Computed values

Mg₂RhIn (I4̄m2); r2SCAN; interband ε2 (3 eV) 16; interband ε2 (5 eV) 6.6
BaIrCuZn (R3m); r2SCAN; colour CIELAB (L*) 78; colour CIELAB (a*) -2; colour CIELAB (b*) 1; colour CIELAB (C*) 2